Computed values

The reaction Ru(tmm)(CO)3 → C7H5O3Ru* + H* (by C-H scission; Ru(tmm)(CO)3 = tricarbonyl(trimethylenemethane)ruthenium) at a full inhibitor layer of pyridine (bound by pyridine → C5H4N* + ½ H2; 4.6 per nm²) on clean Mo(110) surface (10 Pa gas pressure, 1.54 nm² cell) was studied in transition-state theory on r²SCAN+rVV10 (remark: not checked against measurements; assumes that the H is carried off; with estimated vibrations), where its log10 of the net rate per site in s⁻¹ at 150 °C, ignoring competing reactions equals -22.6, its log10 of the net rate per site in s⁻¹ at 250 °C, ignoring competing reactions equals -18.9 and its log10 of the net rate per site in s⁻¹ at 350 °C, ignoring competing reactions equals -16.3.
the Pt-rich antiphase boundary on (1 1 1) with displacement vector 1/2[1 0 0] in fluorite PtAl2 was studied in r²SCAN + Landauer transport (remark: this method missed its lab check on pure metals' clean boundaries), where its specific resistance (resistance × area) equals 0.817 fΩ m², its R̄ equals 43.1 % and its G/A (Landauer) equals 0.5274 ×10¹⁵ S/m².
Within PBE0-D3(BJ)//ωB97X-D3(BJ), gaseous Ni(CO)2 (name: dicarbonylnickel) (remark: the double hybrid and the other functionals disagree) is found to have an AIE of 7.50 eV.
Within r²SCAN+rVV10, a Si atom (in Cl2Si; bonded to 2 Cl, and to 3 Ru of the surface) of reacted SiH2Cl2 (split into Cl2Si (on Ru) and 2 × H (on Ru)) on clean Ru(0001) surface (surface concentration Γ = 0.99 nm⁻²) (remark: other products may be lower) is found to have a minimum bond distance r_min(Si–Cl) of 2.05 Å, a largest bond length d(Si–Cl) of 2.20 Å, a shortest Si–Ru bond length to the surface of 2.32 Å, a maximum Si–Ru bond distance to the substrate of 2.76 Å and a height above the topmost non-hydrogen atom of the adsorbate-free surface of 1.9 Å.
NO_ads → N_ads + O_ads on CoAl(110), Al/Co-terminated was studied in harmonic transition-state theory on optB88-vdW//rev-vdW-DF2 (remark: the same calculation in rev-vdW-DF2 missed its lab check on barriers), where its log10(k_1/s⁻¹), forward step, T = 200 °C equals 10.3, its log10(k_1/s⁻¹), forward step, T = 300 °C equals 10.7, its log10(k_1/s⁻¹), forward step, T = 400 °C equals 11.0 and its common logarithm of the rate constant of the back reaction in s⁻¹ per site, at 300 °C and unit coverages equals -9.5.
Within optB88-vdW on rev-vdW-DF2 geometries, an ordered monolayer of the alcohol C18H38O (R-OH → RO* + H*, R = octadecyl, H* on a surface anion) on clean (0001) facet of α-phase Al2O3 (grafting density 2.56 molecules/nm², 1 per simulation cell) (remark: not checked against measurements) is found to have a SAM formation energy per molecule vs the unfunctionalized surface and gas-phase precursor (negative if exothermic) of -3.83 eV.
an intermediate of the gas-phase ligand exchange InCp + AlH3 → InH + AlH2Cp (singlet, with both the old and the new bonds) was studied in ωB97X-D3(BJ), where its molar entropy at 298 K and 1 bar referenced to the isolated reactants equals -134.5 J/(mol K), its additional inter-reactant In–Al bond distance equals 2.86 Å, its In-Al MBO (additional reactant–reactant bond) equals 0.28, its additional inter-reactant In–H bond distance equals 2.25 Å, its In-H MBO (additional reactant–reactant bond) equals 0.24 and its Hirshfeld group charge Q of the atoms originating from the first reactant equals 0.16 e.
Within ωB97M-V/SMD//B3LYP-D4, the third transition state in the aqueous cleavage of the Si-N bond of Si(NH2)F2-NHSiH3 (a cluster model of silicon nitride) by HF (3 further explicit waters, etchant at 1 mol/L, associative path; at this point: 3 H transfers) is found to have a Wiberg bond index (WBI) for the Si-N bond to the departing group of 0.59, a central Si atomic charge (IAO) of 1.89 e and a charge of the departing N atom in the intrinsic atomic orbital basis of -1.12 e.
The (111) coherent twin boundary in cubic AlSb (aluminium antimonide) in #216 (rotational twin, 3% compressive strain normal to the plane, including the work against the corresponding constant stress) was studied in LDA on r²SCAN geometries (remark: not checked against measurements), where its fault energy per unit area equals 14.7 mJ/m².
Within PBE0-D3(BJ) on r²SCAN+rVV10 geometries, the reaction Si-O + HF → Si-F + H-O of one molecule with one Si-O bond in amorphous phosphosilicate with a 1:8 phosphorus-to-silicon atom ratio (represented by Si32P4O74) (for one 1.6 Å Si–O bond chosen for its low-energy transition state, attacked Si coordinated by 4 O, leaving O by 2 Si, Si–O–Si angle 147°) (remark: the same calculation in r2SCAN+rVV10 missed its lab check on reaction energies; the glass is a bond-switching model; the molecule splits at another bond first) is found to have a reaction energy relative to the gas-phase molecule and the pristine glass (negative = exothermic) of 0.08 eV.
Within HSE06-D3(BJ)//r²SCAN+rVV10, the reaction Ga(C2H5)3(g) → Ga(C2H5)2* + C2H5* (dissociative adsorption; Ga(C2H5)2 goes to the P atom and C2H5 to the In atom) at two top atoms that surface each other across a trough (bare In and bare P) on clean InP(110) surface (1.47 nm² slab cell) (remark: r2SCAN+rVV10 missed its lab check on barriers) is found to have an E_a (relative to the adsorbed state) of 0.21 eV, a ΔE_TS with reactants at infinite separation as reference of -1.52 eV and a barrier for the reverse reaction of 0.06 eV.
Within r²SCAN+rVV10, polar orthorhombic (Pca21) HfO2 with Fe on 12.5% of the cation sites and compensating vacancies on 3.12% of the O sites (stress-free, one quasi-random Hf28Fe4O62 cell) (remark: not checked against measurements) is found to have an a-axis length of 5.222 Å, a lattice parameter b of 5.003 Å and a lattice constant c of 5.044 Å.
Within B3LYP-D4/C-PCM with 12 explicit outer waters, the aqueous [Y(OH)(H2O)7]²⁺ ion (singlet complex with a dodecahedral structure) is found to have an average Y–O(hydroxide) bond length of 2.255 Å, an Y–water bond distance (avg.) of 2.444 Å, an average number of HBs donated to the outer solvating waters of 12.5 and an average number of hydrogen bonds accepted from outer-sphere water molecules of 4.5.
Within PBEsol, polar orthorhombic (Pca21) ZrO2 with Y on 3.12% of the cation sites and Ta on 3.12% of the cation sites (relaxed lattice parameters and positions (zero stress), one Zr30YTaO64 SQS, no configurational averaging) (remark: not checked against measurements) is found to have a mean optical dielectric constant of 5.51.
gas-phase fragmentation of the V(O)H⁻ anion to VH⁻ and atomic oxygen was studied in ωB97M-V//ωB97X-D3(BJ) (remark: not checked against measurements; unsure, as CCSD(T) disagrees), where its energy change on dissociation at 0 K equals 6.80 eV.
The (10-11) face of hexagonal Ti5Si3 (pentatitanium trisilicide) in #193 (outer planes as cut: Ti/Si/Ti2/Si at depths of 0.0/0.1/0.7/1.2 Å) was studied in RPBE//rev-vdW-DF2 (remark: not checked against measurements), where its surface energy σ (at mid-range chemical potentials) equals 2.07 J/m².